BeMgGeTe4 (space group I-4) / TASK / calculated band gap: 1.30 eV